{"compound": "oxygen vacancy (V_O) close to the interface between amorphous Al2O3 and amorphous InGaZn4O7", "system": "2.6 Å into the amorphous InGaZn4O7 from interface 2, total charge +2, reaction: H in the O vacancy + H on a nearby anion → the vacancy + H2", "method": "HSE06", "remark": "one path at one site in one model; the reactants have a lower arrangement; not checked against measurements", "energy barrier from the initial state to the transition state [eV]": 0.46, "ΔE = E_final − E_initial [eV]": 0.02}
{"compound": "a Si dangling bond (backed by three Si) near the interface of HfO2 on Si(001)", "system": "0.7 Å into the Si from interface 2, the lower (001) face of Si against HfO2, total charge +1, reaction: Si-H + H in a bond of the channel → bare Si + H2", "method": "r2SCAN", "remark": "one path at one site in one model; the same calculation in HSE06 missed its lab check", "energy barrier from the initial state to the transition state [eV]": 0.92, "reverse barrier [eV]": 0.44, "ΔE = E_final − E_initial [eV]": 0.47}
{"compound": "SiO2 on Si(001) (model 3)", "system": "Si dangling bond (backed by three Si, a model of the Pb1 centre) near the interface, 1.0 Å into the Si from interface 1, total charge 0, reaction: Si• + H2 → Si-H + H", "method": "HISS", "remark": "one path at one site in one model; the same calculation in HSE06 missed its lab check", "energy barrier from the initial state to the transition state [eV]": 1.20, "reverse barrier [eV]": 0.16, "ΔE = E_final − E_initial [eV]": 1.04}
{"compound": "near-interface N dangling bond back-bonded to two Si for Si3N4 on Si(001)", "system": "4.1 Å into the amorphous Si3N4 from interface 2, total charge 0, reaction: N• + H2 → N-H + H", "method": "r2SCAN", "remark": "one path at one site in one model; the start was held apart, and is no minimum; the H2 is bound to the site; the released atom ends up bonded, not free; a doubtful saddle; no saddle lies above both ends; a carrier stays in the bands, so the reacting atoms have another charge; not checked against measurements", "energy barrier from the initial state to the transition state [eV]": 0.00}
{"compound": "silicon dangling bond with two N neighbors and one O neighbor, near the interface between Si(001) and Si4O5N2", "system": "1.9 Å into the amorphous Si4O5N2 from interface 1, total charge 0, reaction: Si-H + H′2 → Si-H′ + HH′", "method": "RPBE", "remark": "one path at one site in one model; not checked against measurements", "energy barrier from the initial state to the transition state [eV]": 2.71, "reverse barrier [eV]": 2.78, "ΔE = E_final − E_initial [eV]": -0.07}
{"compound": "an O vacancy near the interface of amorphous HfO2 on amorphous InGa3Zn2O8", "system": "2.6 Å into the amorphous InGa3Zn2O8 from interface 2, total charge 0, reaction: the O vacancy + H2 → 2 H on its cations", "method": "RPBE", "remark": "one path at one site in one model; the H2 is bound to the site; not checked against measurements", "energy barrier from the initial state to the transition state [eV]": 0.44, "reverse barrier [eV]": 1.01, "ΔE = E_final − E_initial [eV]": -0.56}
{"compound": "a Si dangling bond (backed by three Si) near the interface of HfSiO4 on Si(001)", "system": "0.5 Å into the Si from interface 2, the lower (001) face of Si against HfSiO4, total charge +1, reaction: Si-H + H in a bond of the channel → bare Si + H2", "method": "r2SCAN", "remark": "one path at one site in one model; the H2 is bound to the site; the same calculation in HSE06 missed its lab check", "energy barrier from the initial state to the transition state [eV]": 0.73, "reverse barrier [eV]": 0.51, "ΔE = E_final − E_initial [eV]": 0.22}
{"compound": "regular Hf-O bond near the interface of monoclinic HfO2(001) on amorphous SiO2", "system": "0.3 Å into the monoclinic HfO2 from interface 1, total charge 0, reaction: Hf-O + HF → Hf-F + H-O", "method": "r2SCAN", "remark": "one path at one site in one model; the bonds that change differ from those named; not checked against measurements", "energy barrier from the initial state to the transition state [eV]": 0.25, "reverse barrier [eV]": 0.37, "ΔE = E_final − E_initial [eV]": -0.12}
{"compound": "oxygen vacancy (V_O) close to the interface between amorphous Al2O3 and amorphous In3GaZn2O8", "system": "0.4 Å into the amorphous In3GaZn2O8 from interface 1, total charge 0, reaction: the O vacancy + H2 → 2 H on its cations", "method": "RPBE", "remark": "one path at one site in one model; not checked against measurements", "energy barrier from the initial state to the transition state [eV]": 0.68, "reverse barrier [eV]": 0.97, "ΔE = E_final − E_initial [eV]": -0.29}
{"compound": "near-interface N dangling bond back-bonded to three Ga for SiO2 on polar Al0.25Ga0.75N faces", "system": "0.9 Å into the Al0.25Ga0.75N from interface 2, the N face, (000-1), of Al0.25Ga0.75N against SiO2, total charge +1, reaction: N-H + H on an anion → bare N + H2", "method": "HSE06", "remark": "one path at one site in one model; a lower spin state wasn't relaxed; not checked against measurements", "energy barrier from the initial state to the transition state [eV]": 6.20}
{"compound": "a Si dangling bond (backed by three O) near the interface of SiO2 on Si0.75Ge0.25(001) strained to Si", "system": "3.6 Å into the amorphous SiO2 from interface 2, total charge 0, reaction: Si-H + H′2 → Si-H′ + HH′", "method": "RPBE", "remark": "one path at one site in one model; the same calculation in HSE06 missed its lab check", "energy barrier from the initial state to the transition state [eV]": 2.19, "reverse barrier [eV]": 2.69, "ΔE = E_final − E_initial [eV]": -0.50}
{"compound": "an O vacancy near the interface of amorphous SiO2 on amorphous InGaZnO4", "system": "1.6 Å into the amorphous SiO2 from interface 1, total charge +2, reaction: H in the O vacancy + H on a nearby anion → the vacancy + H2", "method": "HSE06", "remark": "one path at one site in one model; an end point may not be fully relaxed; may include a change elsewhere in the stack; more than one step, with one saddle converged; the path dips below its start; not checked against measurements", "energy barrier from the initial state to the transition state [eV]": 1.07}
{"compound": "an O vacancy near the interface of SiO2 on the polar faces of 4H-SiC", "system": "0.9 Å into the amorphous SiO2 from interface 1, the Si face, (0001), of 4H-SiC against SiO2, total charge 0, reaction: Si-Si + H2 → Si-H + H-Si", "method": "HSE06", "remark": "one path at one site in one model; may include a change elsewhere in the stack; not checked against measurements", "energy barrier from the initial state to the transition state [eV]": 1.48, "reverse barrier [eV]": 2.46, "ΔE = E_final − E_initial [eV]": -0.99}
{"compound": "ordinary In–O bond in the vicinity of the interface of amorphous Al2O3 on amorphous InGaZnO4", "system": "2.0 Å into the amorphous InGaZnO4 from interface 1, total charge 0, reaction: In-O + H2O → In-OH + H-O", "method": "RPBE", "remark": "one path at one site in one model; the bonds that change differ from those named; not checked against measurements", "energy barrier from the initial state to the transition state [eV]": 0.31, "reverse barrier [eV]": 0.42, "ΔE = E_final − E_initial [eV]": -0.11}
{"compound": "an N dangling bond (backed by three Ga) near the interface of Si3N4 on GaN(1-100)", "system": "1.0 Å into the GaN from interface 2, total charge 0, reaction: N• + H2 → N-H + H", "method": "r2SCAN", "remark": "one path at one site in one model; the start was held apart, and is no minimum; a doubtful saddle; no saddle lies above both ends; more than one step, with one saddle converged; not checked against measurements", "energy barrier from the initial state to the transition state [eV]": 0.00}
{"compound": "twofold-coordinated N with a dangling bond (bonded to two Si) near Si3N4/Al0.25Ga0.75N interfaces on polar Al0.25Ga0.75N faces", "system": "3.3 Å into the amorphous Si3N4 from interface 2, the N face, (000-1), of Al0.25Ga0.75N against Si3N4, total charge 0, reaction: N• + H2 → N-H + H", "method": "RPBE", "remark": "one path at one site in one model; the released atom ends up bonded, not free; more than one step, with one saddle converged; the reactants have a lower arrangement; not checked against measurements", "energy barrier from the initial state to the transition state [eV]": 0.31}
{"compound": "oxygen vacancy (V_O) close to the interface between amorphous HfO2 and amorphous In2O3", "system": "0.6 Å into the amorphous In2O3 from interface 1, total charge 0, reaction: the O vacancy + H2 → 2 H on its cations", "method": "HISS", "remark": "one path at one site in one model; not checked against measurements", "energy barrier from the initial state to the transition state [eV]": 1.22, "reverse barrier [eV]": 1.35, "ΔE = E_final − E_initial [eV]": -0.13}
{"compound": "a regular Ga-O bond near the interface of amorphous SiO2 on β-Ga2O3(010)", "system": "1.5 Å into the β-Ga2O3 from interface 1, total charge 0, reaction: Ga-O + H2 → Ga-H + H-O", "method": "RPBE", "remark": "one path at one site in one model; not checked against measurements", "energy barrier from the initial state to the transition state [eV]": 1.16, "reverse barrier [eV]": 0.83, "ΔE = E_final − E_initial [eV]": 0.33}
{"compound": "SiO2 on Si0.5Ge0.5(001) coherently strained to Si", "system": "Si dangling bond (backed by two Si and one Ge, a model of the Pb1 centre) near the interface, 1.0 Å into the Si0.5Ge0.5 from interface 1, total charge +1, reaction: Si-H + H on an anion → bare Si + H2", "method": "HISS", "remark": "one path at one site in one model; the reactants have a lower arrangement; the same calculation in HSE06 missed its lab check", "energy barrier from the initial state to the transition state [eV]": 0.38}
{"compound": "a Si dangling bond (backed by two O and one Ge) near the interface of SiO2 on Ge(001)", "system": "1.1 Å into the amorphous SiO2 from interface 2, total charge 0, reaction: Si-H → bare Si + H in a nearby bond", "method": "r2SCAN", "remark": "one path at one site in one model; a route with other bond changes is lower; the same calculation in HSE06 missed its lab check", "energy barrier from the initial state to the transition state [eV]": 3.32, "reverse barrier [eV]": 0.94}
{"compound": "ordinary bond between two As atoms in the near-interface region of Al2O3 on (001)-oriented, As-terminated In0.5Ga0.5As", "system": "1.2 Å into the In0.5Ga0.5As from interface 2, the lower As-terminated (001) face of In0.5Ga0.5As against Al2O3, total charge 0, reaction: As-As + H2O → As-OH + H-As", "method": "RPBE", "remark": "one path at one site in one model; an end point may not be fully relaxed; a doubtful saddle; no saddle lies above both ends; more than one step, with one saddle converged; the path dips below its start; not checked against measurements", "energy barrier from the initial state to the transition state [eV]": 0.46}
{"compound": "O vacancy defect near the interface of an amorphous Al2O3 film with a β-Ga2O3(-201) substrate", "system": "0.7 Å into the amorphous Al2O3 from interface 2, total charge 0, reaction: the O vacancy + H2 → 2 H on its cations", "method": "r2SCAN", "remark": "one path at one site in one model; not checked against measurements", "energy barrier from the initial state to the transition state [eV]": 0.25, "reverse barrier [eV]": 1.79, "ΔE = E_final − E_initial [eV]": -1.55}
{"compound": "a regular O atom near the interface of amorphous Al2O3 on amorphous InGa3Zn2O8", "system": "1.2 Å into the amorphous Al2O3 from interface 1, total charge +1, reaction: O-H → H on another O, sought towards the channel's middle", "method": "r2SCAN", "remark": "one path at one site in one model; the reactants have a lower arrangement; not checked against measurements", "energy barrier from the initial state to the transition state [eV]": 0.35}
{"compound": "a regular O atom near the interface of amorphous HfO2 on amorphous InGaZn4O7", "system": "0.1 Å into the amorphous InGaZn4O7 from interface 2, total charge +1, reaction: O-H → H on another O, sought towards the channel's middle", "method": "HSE06", "remark": "one path at one site in one model; not checked against measurements", "energy barrier from the initial state to the transition state [eV]": 0.47, "reverse barrier [eV]": 0.53, "ΔE = E_final − E_initial [eV]": -0.06}
{"compound": "Si DB backed by three Si atoms near the Si(001)/Al2O3 interface", "system": "0.5 Å into the Si from interface 2, the lower (001) face of Si against Al2O3, total charge +1, reaction: Si-H + H in a bond of the channel → bare Si + H2", "method": "HISS", "remark": "one path at one site in one model; the same calculation in HSE06 missed its lab check", "energy barrier from the initial state to the transition state [eV]": 0.97, "reverse barrier [eV]": 0.57, "ΔE = E_final − E_initial [eV]": 0.40}
{"compound": "an O vacancy near the interface of SiO2 on the polar faces of GaN", "system": "0.7 Å into the amorphous SiO2 from interface 1, the Ga face, (0001), of GaN against SiO2, total charge 0, reaction: the O vacancy + H2 → 2 H on its cations", "method": "r²SCAN+rVV10", "remark": "one path at one site in one model; not checked against measurements", "energy barrier from the initial state to the transition state [eV]": 0.34, "reverse barrier [eV]": 1.66, "ΔE = E_final − E_initial [eV]": -1.32}
{"compound": "a regular Si-O bond near the interface of amorphous La2O3 on amorphous SiO2", "system": "2.7 Å into the amorphous SiO2 from interface 1, total charge 0, reaction: Si-O + a free H atom → Si• + H-O", "method": "HSE06", "remark": "one path at one site in one model; an end point may not be fully relaxed; may include a change elsewhere in the stack; more than one step, with one saddle converged; not checked against measurements", "energy barrier from the initial state to the transition state [eV]": 0.06}
{"compound": "a Si dangling bond (backed by three C) near the interface of Al2O3 on 4H-SiC(0001)", "system": "0.8 Å into the 4H-SiC from interface 1, the Si face, (0001), of 4H-SiC against Al2O3, total charge +1, reaction: Si-H + H in a bond of the channel → bare Si + H2", "method": "r2SCAN", "remark": "one path at one site in one model; an end point may not be fully relaxed; more than one step, with one saddle converged; the same calculation in HSE06 missed its lab check", "energy barrier from the initial state to the transition state [eV]": 0.08}